First-principles data

Calculations on Sr2Ti3O8 (C2/m) with HSE06 hybrid DFT yield a theoretical direct band gap of 4.71 eV, a ρ of 4.31 g/cm^3 and a formation energy with respect to competing phases of 29 meV per atom. Calculations on AgHg2BS4 (Pmn21) with HSE06 hybrid DFT yield a theoretical direct band gap of 1.70 eV. Calculations on K₃Ca₂Cl₇ (I4/mmm) with HSE06 hybrid DFT yield a theoretical direct band gap of 6.31 eV. Calculations on TiSnO₄ (P2₁2₁2) with HSE06 hybrid DFT yield a theoretical direct band gap of 4.23 eV, a theoretical fundamental gap including spin–orbit effects of 4.15 eV, a ρ of 5.83 g/cm^3 and a formation energy with respect to competing phases of 57 meV per atom.